{"formula": "K2LaNO11Th5", "sg": "P2_1/m", "xc": "a calculation of effective masses (r2SCAN on HSE06's structure, without spin-orbit coupling)", "remark": "or more", "heaviest principal electron mass [m_0]": 50, "largest principal effective mass of holes [m_0]": 50}